DFT results

[r2SCAN] Ca1 Ge1 Pd1 (space group No. 44): volume = 19.8 Å3/atom
[r2SCANh] Pb3 Sn1 Te4 (space group No. 123): volume = 34.1 Å3/atom
[r2SCAN+rVV10] Li1 O4 Si1 Tm1 (space group No. 62): volume = 11.5 Å3/atom
[r2SCAN] Co2 Fe3 (space group No. 166): volume = 11.4 Å3/atom
[r2SCAN+rVV10] Ag1 Pt4 Y1 (space group No. 216): volume = 17.5 Å3/atom
[r2SCAN+U] O7 V2 Y2 (space group No. 2): volume = 14.5 Å3/atom
[r2SCAN] Al4 C2 S1 Se1 (space group No. 156): volume = 16.5 Å3/atom
[r2SCAN] Sr2FeO4 (space group I4/mmm): volume = 13.0 Å3/atom
[r2SCAN] La4 O1 Sn2 (space group No. 139): volume = 30.1 Å3/atom
[r2SCAN+rVV10] Bi3 Mg4 Rb1 (space group No. 123): volume = 32.1 Å3/atom
[HSE06] As1 Cu1 Ga2 Te2 (space group No. 119): volume = 26.0 Å3/atom
[r2SCAN] Ag2 Al1 Zr1 (space group No. 225): volume = 18.0 Å3/atom